The etch step (*O)SiF3 + HF(g) → *OH + SiF4(g) (HF breaking the last Si-O back bond; once the site has reacted with 2 HF) on α-cristobalite SiO2(101) with 4.9 single silanols per nm² (1.63 nm² cell) was studied in transition-state theory on HSE06-D3(BJ)//r2SCAN+rVV10 (remark: r2SCAN+rVV10 missed its lab check on barriers), where its log10 of the rate of crossing the barrier in s⁻¹ (from the gas at 1 Torr, per free site, 25 °C) equals -10.2, its log10 of the rate of crossing the barrier in s⁻¹ (from the gas at 1 Torr, per free site, 250 °C) equals -5.0, its log10 of the rate of crossing the barrier in s⁻¹ (from the gas at 1 Torr, per free site, 600 °C) equals -2.1, its log10 of the rate constant of crossing the barrier in s⁻¹ (from the adsorbed state, 25 °C) equals -10.0, its log10 of the rate constant of crossing the barrier in s⁻¹ (from the adsorbed state, 250 °C) equals -0.4 and its log10 of the rate constant of crossing the barrier in s⁻¹ (from the adsorbed state, 600 °C) equals 4.7.
The etch step (*Si)GeF3 + H2O(g) → *SiH + GeF3(OH)(g) (H2O breaking the last Ge-Si back bond) on Si(111), with one H on each top Si atom (1.15 nm² cell) was studied in transition-state theory on r2SCAN+rVV10 (remark: this method missed its lab check on barriers), where its log10 of the rate of crossing the barrier in s⁻¹ (from the gas at 1 Torr, per free site, 25 °C) equals -27.5, its log10 of the rate of crossing the barrier in s⁻¹ (from the gas at 1 Torr, per free site, 250 °C) equals -14.8, its log10 of the rate of crossing the barrier in s⁻¹ (from the gas at 1 Torr, per free site, 600 °C) equals -7.9, its log10 of the rate constant of crossing the barrier in s⁻¹ (from the adsorbed state, 25 °C) equals -22.5, its log10 of the rate constant of crossing the barrier in s⁻¹ (from the adsorbed state, 250 °C) equals -7.6 and its log10 of the rate constant of crossing the barrier in s⁻¹ (from the adsorbed state, 600 °C) equals 0.3.
The reaction GeH4(g) → GeH3* + H* (dissociative adsorption) at two neighbouring rebonded atoms at a step's foot (bare Ge and bare Ge) on otherwise H-covered Si(001)-2×1 with rebonded SB steps (4.73 nm² cell) was studied in transition-state theory on HSE06-D3(BJ)//r2SCAN+rVV10 (remark: r2SCAN+rVV10 missed its lab check on barriers), where its log10 of the rate of crossing the barrier in s⁻¹ (from the gas at 1 Torr, per free site, 400 °C) equals 4.5, its log10 of the rate of crossing the barrier in s⁻¹ (from the gas at 1 Torr, per free site, 600 °C) equals 4.2, its log10 of the rate of crossing the barrier in s⁻¹ (from the gas at 1 Torr, per free site, 800 °C) equals 4.1, its log10 of the rate of crossing the barrier in s⁻¹ (from the gas at 1 Torr, per free site, 1000 °C) equals 4.0, its log10 of the rate constant of crossing the barrier in s⁻¹ (from the adsorbed state, 400 °C) equals 10.9 and its log10 of the rate constant of crossing the barrier in s⁻¹ (from the adsorbed state, 600 °C) equals 11.1.